{"compound": "zirconium trialuminide", "space_group": "#139", "system": "freestanding 3.66 nm thick membrane with (001) surface orientation, made, D0₂₃ structure, 25 atomic layers, Al-terminated on both faces with the cut 2.14 Å above the next Al/Zr layer, 300 K, current along [010]", "method": "PBEsol + non-self-consistent spin-orbit coupling on rescaled r2SCAN geometries", "remark": "not checked against measurements", "width-normalized ballistic conductance at ΔEF = -0.2 eV [G₀/nm]": 19.1, "width-normalized ballistic conductance at ΔEF = -0.1 eV [G₀/nm]": 20.0, "width-normalized ballistic conductance at ΔEF = +0.1 eV [G₀/nm]": 21.4, "width-normalized ballistic conductance at ΔEF = +0.2 eV [G₀/nm]": 23.3}
{"compound": "bixbyite indium oxide", "space_group": "#206", "system": "Sn_In–N_O center, lowest-energy configuration for each charge state", "method": "DD-r2SCAN", "remark": "not checked against measurements", "relaxation volume ΔV_rel of the 0 charge state [Å³]": -0.3, "minimum dE_f/dε over defect orientations for biaxial tensile strain in the (001) plane, charge state 0 [meV/%]": 2, "largest (most positive or least negative) strain derivative of the formation energy among defect orientations, (001) biaxial tension, q = 0 [meV/%]": 5, "rate of change of the formation energy with uniaxial-stress tensile strain along [110], q = 0, lowest value over orientations [meV/%]": -6, "strain derivative of the defect formation energy for uniaxial stress along [110] (tensile strain positive), charge state 0, maximum over defect orientations [meV/%]": 7}
{"compound": "O vacancy near the nitrided SiO2/4H-SiC interface (polar faces)", "system": "0.4 Å into the amorphous SiO2 from interface 1, the Si face, (0001), of 4H-SiC against nitrided SiO2, total charge 0, reaction: Si-Si + NH3 → Si-NH2 + H-Si", "method": "HSE06", "remark": "one path at one site in one model; an end point may not be fully relaxed; may include a change elsewhere in the stack; more than one step, with one saddle converged; the path dips below its start; not checked against measurements", "activation energy of the forward reaction [eV]": 0.63}
{"compound": "gaseous acetonitrile (MeCN)", "system": "C atom (bonded to N and C), free molecule", "method": "all-electron r2SCAN ΔSCF on r2SCAN+rVV10 geometries", "ΔBE(C 1s) vs. gas-phase CH4 (reference C bonded to 4 H) [eV]": 1.92}